Computed values

## ordered W0.5Mo0.5S2 (P-6m2), -2% biaxial strain in the (0001) plane
PET-OMat-S+D3(BJ) (machine-learned potential) results
energy relative to the unstrained cell: 12.44 meV/atom
mean in-plane stress, positive in tension: -5.781 GPa

## TiTaN (Cmmm), +3.6% shear strain between [100] and [001]
MACE-MPA-0 (machine-learned potential) results
energy relative to the unstrained cell: 6.388 meV/atom
shear stress: 4.367 GPa